DFT results

Crystal, Symmetry, Functional, Theoretical energy band gap [eV], experiment
bismuth(III) telluride (Bi2Te3), "R-3m, no. 166", DFT (LDA), 0.18, band gap = 0.15 eV (300 K)